Task: estimate the r2SCAN result for WTiC (tungsten titanium carbide) in Pna2_1, No. 33 ((001) plane strained biaxially by +1.5%).
Answer: N(E) within ~0.4 eV of E_F 0.408 states/eV per atom

Task: estimate the PBE result for Sn3MoSe4Te4 in P3m1, No. 156.
Answer: N(E) within ~0.4 eV of E_F 0.484 states/eV per atom

Q: What does PBE give for HfWO4 (hafnium tungsten oxide) in P2_1/c, No. 14 (uniaxial [010] strain of +0.5%)?
A: The N(E) within ~0.4 eV of E_F is 0.596 states/eV per atom, the E_strained − E_unstrained is 0.052 meV atom⁻¹ and the σ (uniaxial, tension positive) is 0.587 GPa.

Task: estimate the PBE+D3(BJ) result for TiMo2NbS8 (titanium molybdenum niobium sulfide) in P3m1, No. 156 ((0001) plane strained biaxially by +2%).
Answer: N(E) within ~0.4 eV of E_F 0.324 states/eV per atom, E_strained − E_unstrained 10.04 meV atom⁻¹ and mean biaxial stress (tension positive) 4.710 GPa

Task: estimate the r2SCAN+rVV10 result for AgSbOTe in P3m1.
Answer: N(E) within ~0.4 eV of E_F 0.384 states/eV per atom

Q: What does PBE give for orthorhombic Mo2C?
A: The N(E) within ~0.4 eV of E_F is 0.579 states/eV per atom.

Q: What does PBE+D3(BJ) give for W3VS4Te4 in P3m1, No. 156?
A: The N(E) within ~0.4 eV of E_F is 0.205 states/eV per atom, the spin polarization around the Fermi energy is -27.39 % and the maximum local spin moment is 0.627 μ_B.

Q: What does BLYP give for MnTi2O4 spinel (uniaxial [110] strain of +1%)?
A: The N(E) within ~0.4 eV of E_F is 0.557 states/eV per atom, the spin polarization around the Fermi energy is -39.34 % and the maximum local spin moment is 4.055 μ_B.

Task: estimate the LDA result for TaNbCN in Cm, No. 8 (uniaxial [010] strain of -3.6%).
Answer: N(E) within ~0.4 eV of E_F 0.374 states/eV per atom

Q: What does PBEsol give for In3Al3N2As4 in P3m1, No. 156 (pressure: 1.5 GPa)?
A: The N(E) within ~0.4 eV of E_F is 0.117 states/eV per atom.

Task: estimate the PBEsol result for eta-MgZn2 in P6_3/mmc, No. 194 (remark: doubtful).
Answer: N(E) within ~0.4 eV of E_F 0.263 states/eV per atom

Task: estimate the r2SCAN result for Co2Si-type Ni2Ge (remark: doubtful: the average over energy may be far from the value at the Fermi level itself, and can even change the other way).
Answer: N(E) within ~0.4 eV of E_F 0.464 states/eV per atom

Task: estimate the r2SCAN+rVV10 result for Re2WTiTe8 (rhenium tungsten titanium telluride) in Pm, No. 6 (pressure: 1 GPa).
Answer: N(E) within ~0.4 eV of E_F 0.399 states/eV per atom

Q: What does LDA give for Sn6SiC5 in Cm, No. 8 (pressure: 2 GPa)?
A: The N(E) within ~0.4 eV of E_F is 0.269 states/eV per atom.

Task: estimate the LAK result for SiNb2N3 in P-3m1, No. 164 (-3.6% (0001) biaxial strain, out-of-plane dimension fixed).
Answer: N(E) within ~0.4 eV of E_F 0.272 states/eV per atom

Task: estimate the PBE result for LuRe6Sn6 in P6/mmm (+2.4% biaxial strain in the (0001) plane).
Answer: N(E) within ~0.4 eV of E_F 0.921 states/eV per atom